Calculated properties

GGA-PBEsol run on W substituting for Co at the symmetric Σ3 [11̄0] tilt grain boundary with (112) boundary plane in fluorite CoSi₂, A = 1.04 nm² per solute (remark: not checked against measurements) finished: segregation energy from its most stable form, off the lattice sites beside an empty Co site, in bulk CoSi2 (negative if bound) (most stable site) = -1.08 eV
RPBE+D4 run on Mo on the Co sublattice at the coincidence-matched interface of Si-terminated CoSi₂(111) and bilayer graphene, interfacial area of 1.10 nm² per solute, 3:7 surface-cell matching, rotated 10.9°, strains of 0.1% and 0.1% applied to the graphene (remark: not checked against measurements; an idealized interface, with no sites tried inside the graphene; a lower, rearranged form isn't counted) finished: segregation energy from its most stable form, off the lattice sites beside an empty Co site, in bulk CoSi2 (negative if bound) (most stable site) = -1.12 eV